Simulation summary

r2SCAN+rVV10 gives AlCl₃/anatase-TiO₂(101), clean surface (associative (non-dissociative) adsorption at 0.86 nm⁻²) a net Bader charge on the adsorbate of 0.11 e and a vacuum level shift on adsorption of 0.76 eV.
r2SCAN+rVV10 predicts that a nonpolar o-phase (Pbcn) HfO₂ (111) film with 5 layers of metal ions and vacuum on both sides (clean slab, indexed to a 4.9 × 5.7 × 5.2 Å bulk cell) (remark: not checked against measurements; the k-mesh can miss a band edge) has an ionisation energy (mean of both faces) of 7.04 eV, an electron affinity (mean of both faces) of 2.48 eV and a computed band gap (counting any surface states) of 4.56 eV.
r2SCAN+rVV10 predicts that a C atom (bonded to 3 H and N; one of 8 alike) of intact adsorbed Hf(NMe2)4 on bare NiAl(110) surface (adsorbed at a surface density of 1.08 × 10¹⁴ per cm²) has a shortest bond length C-H of 1.09 Å, a longest bond length C-H of 1.10 Å, a bond length C-N of 1.47 Å and a height above the adsorbate-free surface's top heavy atom of 3.0 Å.
HSE06 hybrid DFT gives an Au interstitial in beta-Si₃N₄ (P6₃/m, #176) (charge 0, spin 1/2, about C3h symmetry, nucleus: N with 3 Si at 1.75 to 1.77 Å, 2.54 Å from the atom with the most spin, mean of 3 alike) a net p spin on the atom (in its PAW sphere) of 0.055 electrons.
harmonic transition-state theory on rev-vdW-DF2 predicts that the surface step NH₂* + O* → NH* + OH* on the (111) face of platinum (remark: this method missed its lab check on barriers) has a log10 of the forward rate constant in s⁻¹ (200 °C, per site at unit coverages) of 4.0, a log10 of the forward rate constant in s⁻¹ (300 °C, per site at unit coverages) of 5.6, a log10 of the forward rate constant in s⁻¹ (400 °C, per site at unit coverages) of 6.7 and a log10 of the backward rate constant in s⁻¹ (300 °C, per site at unit coverages) of 4.5.
r2SCAN+rVV10//rev-vdW-DF2 gives O loss from CO₂* to give CO* and O* on the Si-terminated (112) facet of tetragonal-phase MoSi₂ already covered by 7.3 O adatoms per nm² (lateral cell area: 1.24 nm²) (remark: not checked against measurements; the surface itself rearranges; the layer rearranges into a lower form than its reference; the layer has a lower arrangement that the search missed; may include a further rebuilding of the surface) a reaction energy (each species adsorbed separately) of -1.00 eV.
harmonic transition-state theory on r2SCAN+rVV10//rev-vdW-DF2 gives the reaction Rh(MeCp)(chd)* + O* → Rh(MeCp)* + cyclo[CH(O)CHCH2CH2CHCH]* on Rh(211) (chd: 1,3-cyclohexadiene) (remark: the same calculation in rev-vdW-DF2 missed its lab check on barriers; the energy of spin polarization is rev-vdW-DF2's; the barrier may be too low, as DFT didn't follow the whole path; DFT didn't follow the whole path; the slab's lower magnetic state isn't used) a log10 of the backward rate constant in s⁻¹ (300 °C, per site at unit coverages) of -7.4.
ωB97M-V/SMD//B3LYP-D4 predicts that aqueous Si(NH2)3-N(SiH3)2 (before any attack on the bond shown by the dash) has a Si-N Wiberg bond order (bond to the leaving group) of 0.69, an intrinsic atomic orbital charge on the central Si of 1.73 e, an intrinsic atomic orbital charge on the leaving N of -1.33 e, a HOMO energy of -9.353 eV and a LUMO energy (may be a diffuse state) of 0.843 eV.
harmonic transition-state theory on RPBE//rev-vdW-DF2 gives Si₂H₆(ad) + Cl(ad) → SiH₃SiH₂(ad) + HCl(ad) on TiSi₂(021) (C49 phase, Si termination, a < c < b) (remark: DFT didn't follow the whole path) a log10 of the forward rate constant in s⁻¹ (200 °C, per site at unit coverages) of 4.6, a log10 of the forward rate constant in s⁻¹ (300 °C, per site at unit coverages) of 6.1, a log10 of the forward rate constant in s⁻¹ (400 °C, per site at unit coverages) of 7.1 and a log10 of the backward rate constant in s⁻¹ (300 °C, per site at unit coverages) of 9.5.
PBE0-D3(BJ)/SMD//B3LYP-D4 predicts that the aqueous oxidation of the Si-H bond of Si(OSiH3)(SiH3)(OH)-H (a cluster model of silicon with oxygen) by peracetic acid (stepwise oxidation mechanism, 3 additional explicit waters, etchant concentration 1 mol/L) (remark: this method missed its lab check) has a Gibbs energy of the reactant complex relative to the separated reactants (25 °C) of 15.7 kJ/mol, a Gibbs energy of the first transition state relative to the separated reactants (Si-O forms and 2 H transfers, 25 °C) of 57.7 kJ/mol, a Gibbs energy of the intermediate relative to the separated reactants (adduct, 25 °C) of 59.5 kJ/mol, a Gibbs energy of the second transition state relative to the separated reactants (H-O forms, Si-H breaks, O-O breaks and H transfer, 25 °C) of 80.1 kJ/mol and a Gibbs energy of the product complex relative to the separated reactants (25 °C) of -437.1 kJ/mol.
HSE06 ΔSCF on r2SCAN geometries gives P on O's site in InGaZnO4 (P2/m) (Ga and Zn ordered in rows, charge +1, on the O site with 2 Ga at 1.90 Å and 2 Zn at 1.99 to 2.34 Å, atom: P with 1 O at 1.71 Å, 1 Zn at 2.15 Å and 2 Ga at 2.28 Å, part of the defect) (remark: such values missed their lab check, which had only other elements) a core-level P 2p binding-energy shift (relative to P on O's site at charge -1) of 2.96 eV.
ωB97M-V//ωB97X-D3(BJ) predicts that cleavage of the CF₂Cl–Cl bond in gas-phase CF₂Cl₂ (remark: not checked against measurements) has a bond dissociation energy at 0 K of 3.51 eV.
r2SCAN + Landauer transport gives the Σ51 (772)[1-10] symmetric tilt grain boundary in bcc Mo (remark: this method missed its lab check; may not be converged) a specific resistance of 0.886 fΩ m², a mean electron reflection probability of 51.1 % and a Landauer conductance per area of 0.5771 ×10¹⁵ S/m².
ωB97M-V//ωB97X-D3(BJ) gives cleavage of the InCl(AsH₃)–Cl bond in gas-phase InCl₂(AsH₃) (remark: not checked against measurements) a bond dissociation energy at 0 K of 2.08 eV.
HSE06-D3(BJ)//r2SCAN+rVV10 predicts that the reaction Al(NMe2)* + 2 F* → Al vacancy + AlF2(NMe2)(g) at a top Al atom (originally bonded to 3 O and 3 F) on fluorine-passivated α-Al₂O₃(0001) with 15.3 fluorine atoms per nm² (A = 1.37 nm² per surface cell) (remark: not checked against measurements) has a desorption energy of the etch product of 3.61 eV.
LDA on r2SCAN+rVV10 geometries predicts that an isolated MgO(110) slab of 10 cation planes built from the B1 (Fm-3m) phase (1 adsorbed H₂O per face in a 2×2 cell (50 Å²)) (remark: the same calculation in r2SCAN+rVV10 missed its lab check) has a surface energy (mean of both faces, relative to the crystal and free H2O at 0 K) of 1.65 J/m² and an energy change from the bare film (per H2O taken up, negative if favorable) of -2.787 eV.